First-principles data

Within hybrid DFT (HSE06), the Si_As defect in Tl2BiAsTe4 in P2/m, monoclinic (1 of 4 replaced) is found to have a calculated max. energy gap near EF of 0.250 eV and a calculated energy separation between the highest filled and lowest empty states of 0.000 eV.
The neutral v_F defect (site 4 of 4) in TlCdZrF7 in Cmcm, orthorhombic (simulation box of 40 atoms) was studied in hybrid DFT (HSE06) (remark: doubtful: a label or description may not fit the structure that was computed), where its calculated max. energy gap near EF equals 3.704 eV, its calculated energy separation between the highest filled and lowest empty states equals 1.470 eV and its max. atomic spin moment ms equals 0.148 μB.